DFT results

RPBE ΔSCF on r2SCAN+rVV10 geometries run on clean NiSi(010) (Pnma setting, b the shortest axis), C atom (bonded to O and 2 C, and to Si of the surface) of intact adsorbed acetone, adsorbed at an areal density of 0.89/nm² (remark: not checked against measurements; the thin slab distorts; the surface is metastable, as it has a lower form) finished: core-level C 1s binding-energy shift (relative to C bonded to O and 2 C in gaseous acetone, after adding the adsorbate-free surface's work function) = -3.60 eV
r2SCAN ΔSCF on r2SCAN+rVV10 geometries run on bare amorphous InGaZnO4, C atom (in CH3; bonded to 3 H, and to 2 Zn of the surface) of the adsorbed product of the step AlMe2* → AlMe* + Me* (earlier: AlMe3 monomer dissociates at its bond to Me), coverage 0.86 per nm² (remark: not checked against measurements; one small patch, and a learned potential made the glass; the product may have lower forms) finished: C 1s binding energy shift relative to C bonded to 3 H and Al in gas-phase trimethylaluminum = 0.56 eV, initial-state contribution to the C 1s core-level shift relative to C bonded to 3 H and Al in gas-phase AlMe3 = 2.16 eV, final-state (screening) part of the C 1s shift (relative to C bonded to 3 H and Al in gaseous AlMe3) = -1.60 eV
PBEsol ΔSCF on r2SCAN+rVV10 geometries run on (2×2) phase of fcc-site O on Ir(111) at 1/4 ML coverage, C atom (bonded to 3 H and Si; one of 2 alike) of intact adsorbed SiMe2(NMe2)2, adsorbed at an areal density of 0.98/nm² (remark: not checked against measurements) finished: chemical shift of the carbon 1s binding energy relative to C with 3 H and one Si as neighbours in bis(dimethylamino)dimethylsilane vapour, with the surface's pre-adsorption work function added = 0.34 eV
HSE06 ΔSCF run on SiO2 on polar 4H-SiC surfaces, C atom (bonded to 1 C at 1.73 Å and 4 Si at 1.88 to 1.92 Å; 2.7 Å from the defect's centre; 1.4 Å into the 4H-SiC from the interface at the Si face (0001) of 4H-SiC) at interstitial H (charge +1; 0.6 Å into the amorphous SiO2 from the interface at the Si face (0001) of 4H-SiC) in a stack (remark: atoms' shifts narrowly missed their lab check; one small model of the interface) finished: C 1s binding energy shift with respect to the same atom without the defect = 2.87 eV
r2SCAN ΔSCF on r2SCAN+rVV10 geometries run on surface-hydroxylated anatase TiO2(001) (4.7 OH_t/nm²), C atom (in C8H25HfN4; bonded to 3 H and N; one of 8 alike) of reacted Hf(NMe2)4 (turned into C8H25HfN4 (with H from the slab, on O and Ti)), adsorbed at an areal density of 0.78/nm² (remark: not checked against measurements; the real surface's full reconstruction is left out; other products may be lower) finished: ΔEB(C 1s) vs. C bonded to 3 H and 1 N in Hf(NMe2)4(g) = -0.33 eV, ΔBE_initial(C 1s) relative to C bound to 3 H and N in gas-phase TDMAHf = 0.92 eV, C 1s binding-energy shift due to final-state effects, relative to carbon bonded to 3 H and N in gaseous tetrakis(dimethylamido)hafnium = -1.25 eV
PBEsol ΔSCF on r2SCAN+rVV10 geometries run on dehydrated a-SiO2 (strained, exposed Si sites, 1.4 free OH nm⁻²), C atom (bonded to 3 H and Si; C-Si 1.85 Å) of intact adsorbed SiMe3(NMe2), adsorbed at an areal density of 0.69/nm² (remark: not checked against measurements; one small patch, and a learned potential made the glass; the surface is metastable, as it has a lower form) finished: C 1s core-level shift relative to C bonded to 3 H and one Si in gas-phase SiMe3(NMe2) = 0.08 eV
PBEsol ΔSCF on r2SCAN+rVV10 geometries run on RuAl(110) (clean surface), C atom (bonded to 3 F, and to Ru of the surface) of intact adsorbed CF3, adsorbed at an areal density of 1.00/nm² (remark: not checked against measurements; at best metastable, as a reacted form is lower) finished: C 1s CLS relative to C coordinated to 4 H in an isolated CH4 molecule, with the pre-adsorption surface work function added = 3.21 eV
r2SCAN ΔSCF on r2SCAN+rVV10 geometries run on pristine Mo(110), C atom (bonded to H, 2 C and Co; one of 5 alike) of intact adsorbed CoCp(CO)2, adsorbed at an areal density of 0.89/nm² (remark: not checked against measurements) finished: core-level C 1s binding-energy shift (relative to C bonded to H, 2 C and Co in gaseous CoCp(CO)2, after adding the adsorbate-free surface's work function) = -1.63 eV, initial-state part of the C 1s shift (relative to C bonded to H, 2 C and Co in gaseous CoCp(CO)2, after adding the adsorbate-free surface's work function) = 0.80 eV, final-state (screening) part of the C 1s shift (relative to C bonded to H, 2 C and Co in gaseous CoCp(CO)2, after adding the adsorbate-free surface's work function) = -2.43 eV
RPBE ΔSCF on r2SCAN+rVV10 geometries run on 1 ML H(fcc)/Ru(0001), C atom (in C9H24NO3Si, which has no bond to the surface; bonded to 2 H, C and Si) of reacted (3-aminopropyl)triethoxysilane (turned into C9H24NO3Si (with H from the slab, with no bond to the surface)), adsorbed at an areal density of 0.63/nm² (remark: not checked against measurements; other products may be lower; the hole is probably overscreened in this small cell) finished: core-level C 1s binding-energy shift (relative to C bonded to 2 H, C and Si in gaseous APTES, after adding the adsorbate-free surface's work function) = 0.51 eV
r2SCAN ΔSCF on r2SCAN+rVV10 geometries run on hydroxylated monoclinic HfO2(-111) surface (2.3 terminal OH/nm², 2.3 bridging OH/nm²), C atom (in CH3O3S; bonded to 3 H and S) of reacted MeSO3H (split into CH3O3S (on Hf) and H (on O)), adsorbed at an areal density of 0.76/nm² (remark: not checked against measurements; other products may be lower) finished: chemical shift ΔEb of the C 1s core level relative to C with 3 H and one S as bonded neighbours in an isolated CH3SO3H molecule = -1.45 eV, initial-state part of the C 1s shift (relative to C bonded to 3 H and S in gaseous MeSO3H) = -0.34 eV, final-state (screening) part of the C 1s shift (relative to C bonded to 3 H and S in gaseous MeSO3H) = -1.11 eV
RPBE ΔSCF on r2SCAN+rVV10 geometries run on TiN(100) (clean surface), C atom (bonded to 2 O and C, and to N of the surface) of intact adsorbed CF3COOH, adsorbed at an areal density of 0.86/nm² (remark: not checked against measurements; at best metastable, as a reacted form is lower) finished: C 1s core-level shift relative to C bonded to 2 O and one C in gas-phase CF3COOH after adding the work function of the adsorbate-free surface = -4.25 eV
r2SCAN ΔSCF on r2SCAN+rVV10 geometries run on hydroxylated w-ZnO(0001) with a bridging OH coverage of 5.6 nm⁻², C atom (in C2H5S; bonded to 3 H and C) of reacted EtSH (split into C2H5S (on Zn) and H (on O)), adsorbed at an areal density of 0.92/nm² (remark: not checked against measurements; the slab has an unscreened polarization field; other products may be lower) finished: C 1s core-level shift vs. C bonded to 3 H and C in gaseous EtSH = -2.35 eV, initial-state part of the C 1s shift (relative to C bonded to 3 H and C in gaseous EtSH) = -0.89 eV, final-state (screening) part of the C 1s shift (relative to C bonded to 3 H and C in gaseous EtSH) = -1.46 eV
HSE06 ΔSCF on r2SCAN+rVV10 geometries run on bare β-Ga2O3(010), C atom (in C2H3O2; bonded to 2 O and C) of reacted acetic acid (split into C2H3O2 (on Ga) and H (on O)), coverage 0.73 per nm² (remark: not checked against measurements; the surface is metastable, as it has a lower form; other products may be lower; less sure, as electrons probably drifted into a level that the hole pulls down) finished: C 1s binding energy minus that of C bonded to 2 O and C in gaseous AcOH = 0.03 eV
PBEsol ΔSCF on r2SCAN+rVV10 geometries run on clean (100) facet of the cubic polymorph of TaN (distorted structure), C atom (in C6H15NSi; bonded to H, N and 2 C; one of 2 alike) of reacted SiH3(NiPr2) (split into C6H16NSi (on N and Ta) and H (on Ta)), adsorbed at an areal density of 0.65/nm² (remark: not checked against measurements; the thin slab distorts; the surface is metastable, as it has a lower form; the slab is probably too thin, so it may be 0.4 eV off; other products may be lower) finished: core-level C 1s binding-energy shift (relative to C bonded to H, N and 2 C in gaseous SiH3(NiPr2), after adding the adsorbate-free surface's work function) = -1.69 eV
PBEsol ΔSCF on r2SCAN+rVV10 geometries run on bare C54-TiSi2(001), C atom (bonded to 3 H and Si, and to Ti of the surface; one of 2 alike) of intact adsorbed SiMe3(NHSiMe3), coverage 0.64 per nm² (remark: not checked against measurements; the thin slab distorts; the surface is metastable, as it has a lower form; a bond of the surface opens) finished: core-level C 1s binding-energy shift (relative to C bonded to 3 H and Si in gaseous SiMe3(NHSiMe3), after adding the adsorbate-free surface's work function) = -1.23 eV
RPBE ΔSCF on r2SCAN+rVV10 geometries run on pristine Rh(111), C atom (bonded to F, and to 3 Rh of the surface) of intact adsorbed CF, adsorbed at an areal density of 1.01/nm² (remark: not checked against measurements) finished: C 1s CLS relative to C coordinated to 4 H in an isolated CH4 molecule, with the pre-adsorption surface work function added = -0.44 eV
PBEsol ΔSCF on r2SCAN+rVV10 geometries run on pristine Cu(111), C atom (in CO; bonded to O, and to 3 Cu of the surface) of the adsorbed product of the step Mo(CO)6 → Mo(CO)5* + CO*, adsorbed at an areal density of 1.14/nm² (remark: not checked against measurements; the product may have lower forms) finished: chemical shift ΔEb of the C 1s photoelectron line after adding the work function of the surface without adsorbates, taking C attached to O and Mo in gas-phase Mo hexacarbonyl as zero = -2.73 eV
HSE06 ΔSCF on r2SCAN geometries run on beta-trisilicon tetranitride, defect pair of carbon at the nitrogen position and carbon at the silicon position (C_{N}–C_{Si}), charge -1, on the N site with 3 Si at 1.73 to 1.74 Å, atom: C with 1 C at 1.37 Å and 2 Si at 1.81 Å, part of the defect (remark: such values missed their lab check) finished: C 1s core-level binding energy shift relative to substitutional C on the Si site in charge state 0 = -7.46 eV
PBEsol ΔSCF on r2SCAN geometries run on 4H-carborundum, defect pair of a carbon self-interstitial and a carbon self-interstitial (C_{i}–C_{i}), 4H polytype, charge 0, on the C site with 4 Si at 1.88 to 1.90 Å, atom: C with 1 C at 1.45 Å and 3 Si at 1.82 to 1.86 Å, bonded to the defect's own C (remark: such values missed their lab check) finished: ΔEB(C 1s) relative to the same site in the perfect lattice = -0.40 eV, C 1s XPS chemical shift vs. the mean of all carbon sites in the defect-free crystal = -0.42 eV
r2SCAN ΔSCF on r2SCAN+rVV10 geometries run on pristine α-Al2O3(0001), C atom (in CH3Ga; bonded to 3 H and Ga) of reacted GaMe3 (split into CH3Ga (on O) and 2 × CH3 (on Al)), adsorbed at an areal density of 0.73/nm² (remark: not checked against measurements; other products may be lower) finished: C 1s core-electron binding energy shift (ΔCEBE) from C attached to 3 H and one Ga in gaseous Me3Ga = -0.47 eV, initial-state part of the C 1s shift (relative to C bonded to 3 H and Ga in gaseous GaMe3) = 0.50 eV, final-state (screening) part of the C 1s shift (relative to C bonded to 3 H and Ga in gaseous GaMe3) = -0.97 eV
RPBE ΔSCF on r2SCAN+rVV10 geometries run on pristine W(110), C atom (bonded to 3 H and C) of intact adsorbed EtSH, adsorbed at an areal density of 0.88/nm² (remark: not checked against measurements; at best metastable, as a reacted form is lower; a charge-transfer final state, so the main line may lie higher) finished: core-level C 1s binding-energy shift (relative to C bonded to 3 H and C in gaseous EtSH, after adding the adsorbate-free surface's work function) = -0.83 eV
PBEsol ΔSCF on r2SCAN+rVV10 geometries run on bare CoSi2(111), ending in a Si-Co-Si trilayer, C atom (bonded to 3 F, and to Si of the surface) of intact adsorbed CF3, coverage 0.91 per nm² (remark: not checked against measurements; at best metastable, as a reacted form is lower) finished: C 1s CLS relative to C coordinated to 4 H in an isolated CH4 molecule, with the pre-adsorption surface work function added = 4.07 eV
PBEsol ΔSCF on r2SCAN+rVV10 geometries run on hydroxylated cubic bixbyite Y2O3(111) (3.1 bridging OH/nm²), C atom (in C6H6N; bonded to H and 2 C; C-C 1.38 to 1.40 Å; one of 2 alike) of the adsorbed product of the step OH* + aniline → NHPh* + H2O, adsorbed at an areal density of 0.52/nm² (remark: not checked against measurements; the product may have lower forms) finished: core-level C 1s binding-energy shift (relative to C bonded to H and 2 C in gaseous aniline, 1.39 and 1.40 Å from its heavy neighbours) = -1.01 eV
r2SCAN ΔSCF on r2SCAN+rVV10 geometries run on pristine Pt(111), C atom (in C5MoO5; bonded to O and Mo; one of 2 alike) of the adsorbed product of the step Mo(CO)6 → Mo(CO)5* + CO*, adsorbed at an areal density of 0.94/nm² (remark: not checked against measurements; the program warned about the relaxation's electronic state; the product may have lower forms) finished: chemical shift ΔEb of the C 1s photoelectron line after adding the work function of the surface without adsorbates, taking C attached to O and Mo in gas-phase Mo hexacarbonyl as zero = -1.96 eV, initial-state part of the C 1s shift (relative to C bonded to O and Mo in gaseous hexacarbonylmolybdenum, after adding the adsorbate-free surface's work function) = 0.52 eV, final-state (screening) part of the C 1s shift (relative to C bonded to O and Mo in gaseous hexacarbonylmolybdenum, after adding the adsorbate-free surface's work function) = -2.48 eV
r2SCAN ΔSCF on r2SCAN+rVV10 geometries run on bare monoclinic-phase ZrO2 (-111) substrate, C atom (bonded to 3 H and N, and to Zr of the surface) of intact adsorbed HfCp(NMe2)3, adsorbed at an areal density of 0.75/nm² (remark: not checked against measurements) finished: carbon 1s binding energy relative to that of C bonded to 3 H and one N in cyclopentadienyl tris(dimethylamino)hafnium vapour = 0.11 eV, initial-state contribution to the C 1s core-level shift relative to C bonded to 3 H and N in gas-phase HfCp(NMe2)3 = 1.48 eV, ΔBE_final(C 1s) (screening term, vs C bonded to 3 H and N in gas-phase HfCp(NMe2)3) = -1.37 eV
PBEsol ΔSCF on r2SCAN+rVV10 geometries run on MgO(100) (clean surface), C atom (bonded to 3 H and C) of intact adsorbed acetic acid, adsorbed at an areal density of 0.71/nm² (remark: not checked against measurements; at best metastable, as a reacted form is lower) finished: C 1s binding energy minus that of C bonded to 3 H and C in gaseous AcOH = -0.74 eV